Computed values

Formula, Space group, Case, Theory, Electron affinity [eV], expt.
rhombohedral CrCl3, -, "free-standing 2D crystal, 2 monolayers", r²SCAN+rVV10, 4.86, -
InGa2P3, I-4m2, "(100) surface, 5.9 Å film", LDA, 5.17, -
SiS2, -, "film with its surfaces parallel to the (110) planes, ~14 Å thick, outermost S replaced by Se", GGA-PBE, 4.21, -
wurtzite InN(11-20) surface, "P6_3mc, #186", film 9.0 angstroms in thickness, PW91, 5.03, InN (P63mc): electron affinity = 5.8 eV (approximate value)